Task: estimate the r²SCAN+rVV10 on rescaled PBEsol geometries result for the step along [-12-10] (that of faces tilted towards (0001)) on the (10-11) surface of Ru [P63/mmc] (unreconstructed, terrace ending in a close pair of planes, one layer high, from the vicinal (30-34) surface with terraces 15.6 Å wide, second lowest-energy edge termination in PBEsol, whose least coordinated atom is Ru with 7 neighbours) (remark: run without spin, though a magnetic state lies lower; such dipoles came out smaller than the few measured ones).
Answer: step-induced dipole moment μ per edge repeat (μ > 0 lowers the work function) 0.204 D

Q: What does RPBE on rescaled PBEsol geometries give for the step running along the [001] direction on the (110) facet of cubic molybdenum [Im-3m, cubic] (obtained from the unreconstructed stepped (210) surface with single-layer steps and 6.6 Å terraces) (remark: such dipoles came out smaller than the few measured ones)?
A: The step-induced dipole moment μ per edge repeat (μ > 0 lowers the work function) is 0.273 D.